tetragonal Pd4AuCu(110) (P4/mmm) (11.7 Å thick film) was studied in WC, where its work function equals 5.2 eV.
The (101) surface of Nb5S4 (I4/m) (6.2 Å film) was studied in HSE06, where its work function equals 3.7 eV.
tetragonal Ti3Nb2Ru5(101) (P4/mmm) (6.0 Å thick film) was studied in HSE06, where its work function equals 3.9 eV.
The (10-11) surface of V2WMo2 (R-3m) (10.8 Å film) was studied in PBEsol, where its work function equals 3.7 eV.
Within PBEsol, B2 DyCd(110) (5.3 Å thick film) is found to have a work function of 3.3 eV.
Within HSE06, the (110) surface of Ta3Nb4Rh (P4/mmm) (9.2 Å film) is found to have a work function of 4.6 eV.
tetragonal CaPdCuGa2(100) (I-4m2) (8.5 Å thick film) was studied in r²SCAN, where its work function equals 3.8 eV.
Within LDA, the neutral point defect Mg(Bi) in a sheet of MgZnBi (calculated in a cell of 24 atoms) (remark: doubtful) is found to have a work function of 4.1 eV.
Within HSE06, a (100) film of MgLa2Ga2 (about 8 Å thick (on the ordered crystal's own axes), with Si for the outermost Ga) is found to have a work function of 2.5 eV.
Within PBEsol, monoclinic Nb3CN2(110) (P21) (8.8 Å thick film) is found to have a work function of 3.8 eV.
tetragonal Co4Pt4Ni(110) (I4/mmm) (11.2 Å thick film) was studied in HSE06, where its work function equals 4.7 eV.
tetragonal YScAgCu(110) (P4mm) (4.8 Å thick film) was studied in r²SCAN, where its work function equals 3.3 eV.
Within SOGGA, the (10-10) surface of CoAl6Ge2 (P-62m) (11.5 Å film) is found to have a work function of 4.0 eV.
Within HSE06, a (0001) film of Co3Zn2Ge2 (about 13 Å thick (on the ordered crystal's own axes), with Cd for the outermost Zn) is found to have a work function of 3.5 eV.
tetragonal UPS(100) (P4/nmm) (9.3 Å thick film) was studied in r²SCAN, where its work function equals 3.7 eV.
cubic PdPS(001) (P213) (8.7 Å thick film) was studied in PBEsol, where its work function equals 5.2 eV.
Within HSE06, the (110) surface of Fe6CoPt2Ni (P4mm) (7.7 Å film) is found to have a work function of 4.7 eV.
The (001) surface of Nb2V2C3 (C2/m) (14.9 Å film) was studied in r²SCAN, where its work function equals 3.8 eV.
Within r²SCAN, rhombohedral Nb2WTiC4(11-20) (R3m) (6.2 Å thick film) is found to have a work function of 4.0 eV.
Within HSE06, monoclinic AgInSn3(001) (C2/m) (11.6 Å thick film) is found to have a work function of 4.0 eV.
Within r²SCAN, tetragonal NiAg2Al4(100) (I4mm) (5.7 Å thick film) (remark: doubtful: the cells may differ in a second way, such as a distortion that only some of them made, so their differences needn't come from the stated change) is found to have a work function of 4.3 eV.
Within vdW-DF-cx, tetragonal MoRh2Al(110) (P4/mmm) (6.0 Å thick film) is found to have a work function of 4.8 eV.
monoclinic Au4Sn2Bi3(100) (C2/m) (11.8 Å thick film) was studied in HSE06, where its work function equals 4.3 eV.
orthorhombic CaLaNiCu(010) (Amm2) (7.9 Å thick film) was studied in MS0, where its work function equals 3.0 eV.
Within LDA, rhombohedral Mn2ZnC(11-20) (R3m) (8.4 Å thick film) is found to have a work function of 4.2 eV.
Within HSE06, trigonal AgCu4Al3(11-20) (P3m1) (5.5 Å thick film) is found to have a work function of 4.1 eV.
tetragonal SrRuGe3(100) (I4mm) (13.3 Å thick film) was studied in PBEsol, where its work function equals 3.9 eV.
tetragonal Ti4NbCo5(110) (P4/mmm) (8.2 Å thick film) was studied in r²SCAN (remark: doubtful), where its work function equals 4.2 eV.
Within PBEsol, rhombohedral SrAu2Cu(10-10) (R-3m) (3.8 Å thick film) is found to have a work function of 4.6 eV.
tetragonal Ti2Pt(100) (I4/mmm) (6.3 Å thick film) was studied in MS-PBEl, where its work function equals 3.5 eV.
Within PBEsol, cubic LuPo(110) (Fm-3m) (6.5 Å thick film) is found to have a work function of 3.4 eV.
rhombohedral La2Sc3(11-20) (R-3m) (6.8 Å thick film) was studied in HSE06, where its work function equals 3.0 eV.